RbLuSe$_{4}$ (P4/nbm, tetragonal) / r2SCAN+SOC / r²SCAN energy gap with spin-orbit interaction: 0.63 eV